Calculated properties

compound, system, functional, remark, log₁₀ of the barrier-crossing rate (s⁻¹ per free site) from the gas phase at 25 °C and 1 Torr, log₁₀ of the barrier-crossing rate (s⁻¹ per free site) from the gas phase at 250 °C and 1 Torr, log₁₀ of the barrier-crossing rate (s⁻¹ per free site) from the gas phase at 600 °C and 1 Torr, "log10 of the forward rate constant (s⁻¹) at 25 °C, starting from the adsorbed reactant", "log10 of the forward rate constant (s⁻¹) at 250 °C, starting from the adsorbed reactant", "log10 of the forward rate constant (s⁻¹) at 600 °C, starting from the adsorbed reactant"
Si(111) surface with each topmost Si atom bonded to one H atom, "etch step (*Si)GeHF2 + HF(g) → *SiH + GeHF3(g) (HF breaking the last Ge-Si back bond), 1.15 nm² cell", transition-state theory on HSE06-D3(BJ)//r2SCAN+rVV10, r2SCAN+rVV10 missed its lab check on barriers, -25.2, -13.3, -6.9, -20.6, -6.7, 0.7
amorphous SiO2 with 4.1 Si-CH3 per nm², "etch step (*O)3Si(CH3) + HCl(g) → (*O)3SiCl + CH4(g) (HCl replacing CH3), at the Si that starts bonded to O at 1.62, O at 1.64, O at 1.67 and C at 1.85 Å, whose 1.85 Å bond breaks, 1.45 nm² cell", transition-state theory on r2SCAN+rVV10, this method missed its lab check on barriers; may include the release of crowding strain; one patch of a glass that a learned potential made; one site of one small amorphous model, -24.2, -12.7, -6.5, -19.7, -6.3, 0.9